DFT-r2SCAN predicts that the (11-20) surface of Nb2C (space group P-3m1) (4.7 Å film) has a DOS within ~0.2 eV of E_F of 0.792 states/eV per atom.

HISS gives a thin film exposing the (101) face of Pt4Ag (about 10 Å thick ({531} on the underlying cubic axes)) a DOS within ~0.2 eV of E_F of 0.704 states/eV per atom.

r2SCAN+rVV10 gives the (100) surface of Zr3SnN (space group Cmcm) (3.4 Å film) a DOS within ~0.2 eV of E_F of 0.687 states/eV per atom.

DFT-PBEsol gives RuZn3 (space group #139) a DOS within ~0.2 eV of E_F of 0.471 states/eV per atom.

DFT-HSE06 gives La3Al2Sn2(1 0 0) surface (space group #71) (8.8 Å film) a DOS within ~0.2 eV of E_F of 0.712 states/eV per atom.

HSE03 gives Co2Hf3Si4 (space group #12) a DOS within ~0.2 eV of E_F of 0.392 states/eV per atom.

DFT-r2SCAN gives InAl5 (space group #123) a DOS within ~0.2 eV of E_F of 0.405 states/eV per atom.

DFT (LDA) gives a thin film exposing the (001) face of Au3Ag6In2 (about 10 Å thick (on the ordered crystal's own axes), with Bi for the outermost Ag) (remark: doubtful) a DOS within ~0.2 eV of E_F of 0.290 states/eV per atom.

DFT-PBEsol predicts that the (001) surface of MnCo5Ga6 (space group Immm) (6.0 Å film) has a DOS within ~0.2 eV of E_F of 0.730 states/eV per atom, a DOS spin polarization near E_F of -27.94 % and a maximum local spin moment of 3.034 μB.

DFT-HSE06 predicts that Ti2Ni2Al (space group P4/mbm) has a DOS within ~0.2 eV of E_F of 0.401 states/eV per atom.

r2SCAN+SOC predicts that LaScNi2Sn2(10-10) surface (space group #164) (3.8 Å film) has a DOS within ~0.2 eV of E_F of 1.368 states/eV per atom.

vdW-DF-cx predicts that Ag3Zn4Al4(1 0 0) surface (space group #2) (9.4 Å film) has a DOS within ~0.2 eV of E_F of 0.332 states/eV per atom.